Simulation summary

crystal, symmetry, case, method, remark, result
"interstitial germanium impurity in amorphous hydrogenated silicon-rich nitride (SiN:H, 13% H)", -, "for q = +4, averaged over cells with only the lowest-energy site of each counted", r2SCAN, this method missed its lab check; the glass is a bond-switching model, distance from Ge to its nearest atom 1.83 Å
In1 P1, F-43m, "Ge on In's site at the perfect screw dislocation, Burgers vector 1/2⟨110⟩, line along ⟨110⟩, core structure: glide set, reconstructed with a double period, one defect per 16.7 Å of line", r2SCAN, -, "distance from Ge to its nearest atom (in the bulk, charge +1) 2.38 Å; Löwdin charge of Ge (in the bulk, charge +1) 0.35 e"
Ge_i in a-C:H with 36 at.% H, -, "for q = 0, averaged over cells with only the lowest-energy site of each counted", r2SCAN, this method missed its lab check; the glass is a bond-switching model, distance from Ge to its nearest atom 1.81 Å